DFT results

formula; system; theory; remark; length of the Mo-H bond created by the reaction, measured in the product [angstrom]
amorphous TiO2 surface with an OH density of 4.1 nm⁻² and chemisorbed O-Mo(PhEt)(PhEt·H)* formed when Mo(PhEt)2 reacts at O-H* with H transferred to one ethylbenzene ligand; reaction Mo(PhEt)(PhEt·H)* + H2 → MoH(PhEt)* + PhEt·H2, 1.46 nm² cell; r2SCAN+rVV10; "one patch of a glass that a learned potential made; other bonds change too; the precursor's own reaction is doubtful"; 1.69
TiN(111), with a full layer of O in the places of the next N, and H on one O in three, carrying the product of O-H* + Mo(MeCp)(CO)2(NO) → O-Mo(CO)2(NO)* + MeCpH; reaction Mo(CO)2(NO)* + H2 → Mo(CO)(NO)(H2)* + CO, 0.93 nm² cell; r2SCAN+rVV10; -; 1.80